Task: estimate the DFT-PBEsol result for ScAgGa (space group Imm2).
Answer: elastic Debye temperature 336.8 K

Task: estimate the DSH result for cesium tetrahydroborate (space group F-43m).
Answer: theoretical band gap 9.34 eV

Task: estimate the DFT-HSE06 result for MoCo2B2 (space group I4/mmm).
Answer: density of states within about 0.2 eV of the Fermi level 0.392 states/eV per atom

Q: What does DFT-r2SCAN give for MgHfPd2 (space group Cmmm)?
A: The volume is 17.4 Å³/atom.

Task: estimate the DFT-HSE06 result for Ir2Mg3 (space group P-3m1).
Answer: theoretical band gap 0.00 eV

Task: estimate the DFT-HSE06 result for ZrTi2B6 (space group R-3m).
Answer: theoretical band gap 0.00 eV

Task: estimate the DFT (LDA) result for Rb2GeF2Cl4 (space group I4/mmm).
Answer: mean electron mass 0.65 m_e

Task: estimate the DD-PBE0 result for BaCaSbF (space group P4/nmm) (with the lattice vectors of BaCaAsF).
Answer: theoretical band gap 1.93 eV

Task: estimate the r2SCAN+D3(BJ) result for InAsS3 (space group C2/m).
Answer: volume 22.5 Å³/atom

Q: What does DFT-PBEsol give for In2Ga2AlSb5 (space group I-4m2)?
A: The elastic constant C44 is 32.43 GPa, the Poisson's ratio (Hill average) is 0.274, the Vickers hardness (empirical estimate) is 3.843 GPa, the longitudinal speed of sound in a polycrystal is 3.895 km/s, the transverse speed of sound in a polycrystal is 2.175 km/s and the elastic Debye temperature is 229.4 K.

Q: What does DFT-PBEsol give for Cu2GaAlS4 (space group I-4)?
A: The lowest optical phonon at the zone centre (negative if imaginary) is 82.37 cm⁻¹.

Q: What does rev-vdW-DF2 give for tin(IV) hydride (space group I-43m)?
A: The theoretical band gap is 5.46 eV.

Q: What does PET-OMat-S+D3(BJ) (machine-learned potential) give for scandium sesquiselenide (space group R-3m)?
A: The energy of formation is -1.67 eV/atom.

Q: What does DFT-HSE06 give for YZn3Sb3 (space group P63/mmc)?
A: The volume is 26.5 Å³/atom.

Task: estimate the HSE12s result for BaAg2SiSe2Te2 (space group C2) (remark: doubtful).
Answer: theoretical smallest direct gap 1.437 eV, hole mass (harmonic mean over directions) 0.402 m_e, shear modulus (Hill average) 12.75 GPa, Young's modulus (Hill average) 34.12 GPa, Poisson's ratio (Hill average) 0.338 and longitudinal speed of sound in a polycrystal 3.052 km/s

Q: What does vdW-DF3-opt1 give for CGeSi3 (space group R3m)?
A: The density of states within about 0.2 eV of the Fermi level is 0.118 states/eV per atom.

Q: What does AM05 give for CoPtSi2 (space group Pmc21)?
A: The density of states within about 0.2 eV of the Fermi level is 0.232 states/eV per atom.

Q: What does N12 give for In2Ga3As3Bi2 (space group R3m)?
A: The volume is 28.6 Å³/atom.

Q: What does DFT-HSE06 give for ordered LiCl0.5I0.5 (space group I-42d) (+3% biaxial (001) strain at constant perpendicular cell length)?
A: The theoretical band gap is 5.32 eV.

Q: What does sX-LDA give for half-Heusler titanium cobalt antimonide?
A: The theoretical band gap is 0.55 eV.

Q: What does SevenNet-0 (machine-learned potential) give for W3Al4 (space group I4/mmm)?
A: The energy of formation is -0.16 eV/atom.

Task: estimate the HSE06+D3(BJ) result for 1T-silicon ditelluride (+1% strain applied along the [11-20] axis) (remark: doubtful).
Answer: density of states within about 0.2 eV of the Fermi level 0.309 states/eV per atom

Task: estimate the rVV10 result for Tl2Ga2S3Te (space group P3m1) (pressurized to 0.5 GPa).
Answer: volume 27.6 Å³/atom

Task: estimate the DFT (LDA) result for MgPdGa (space group P-6m2).
Answer: density of states within about 0.2 eV of the Fermi level 0.275 states/eV per atom and mean Fermi velocity 9.121 10⁵ m/s